An added O atom (bonded to 2 Si at 1.63 Å with an angle of 148°; 0.6 Å into the Si from the interface) at a regular Si-Si bond with added O (charge 0; 0.9 Å into the Si from the interface) in a stack of Si4O5N2/Si(001) was studied in HSE06 hybrid DFT (remark: one small model of the interface), where its IAO partial charge on O in the ground state equals -0.90 e.